At the DFT-r2SCAN level, a tetragonal Ta₅Mo₄Co(110) slab (P4/mmm, #123) shows a surface energy γ of 2.8 J m⁻².

At the DFT-r2SCAN level, a trigonal Hf₃OsCu₂(0001) slab (P3̄m1, #164) shows a surface energy γ of 1.9 J m⁻².

According to r2SCAN+rVV10, a cubic HfRhCu₂(221) slab (F4̄3m, #216) has a surface energy γ of 2.2 J m⁻².

According to DFT-r2SCAN, the (100) surface of Bi4Cu4W7O29(SeO3) (P1) (remark: perhaps lowered by a distortion) has a surface energy γ of 0.4 J m⁻².

According to DFT-r2SCAN, an orthorhombic SnWO₄(100) slab (Pnna, #52) has a surface energy γ of 0.4 J m⁻².

According to DFT-r2SCAN, an orthorhombic TmLuOs(100) slab (Pnma, #62) has a surface energy γ of 1.2 J m⁻².

According to DFT-r2SCAN, an orthorhombic Mn₂Co₂GaGe(011) slab (Pmc2₁, #26) has a surface energy γ of 1.4 J m⁻².

At the DFT-r2SCAN level, a rhombohedral CdGa₄Bi₄S(112̄3) slab (R3m, #160) shows a surface energy γ of 0.5 J m⁻².